Simulation summary

ZrNbSi in P-62m was studied in r²SCAN, where its ΔH_f equals -0.71 eV per atom.
Within HSE06, Ni₂Sc₇Te₂ in Imm2 (+3% strain along [100], no Poisson relaxation) is found to have a DOS within ~0.4 eV of E_F of 0.606 states/eV per atom, an energy relative to the unstrained structure of 7.960 meV atom⁻¹ and a uniaxial stress (tension positive) of 3.794 GPa.